First-principles data

- YScInN3 (space group Imm2), (010) slab, 4.7-Å-thick slab: DFT-LDA electron affinity (EA) 2.50 eV
- beta-mercury sulfide, (110) slab, 12.5-Å-thick slab: GGA-PBEsol electron affinity (EA) 5.10 eV
- GaAl2PAs2 (space group Imm2), (010) slab, 18.0-Å-thick slab: HSE06@PBE electron affinity (EA) 3.98 eV
- InGa2N3 (space group Cmc21), (100) surface, 5.0 Å film: GGA-PBEsol electron affinity (EA) 4.82 eV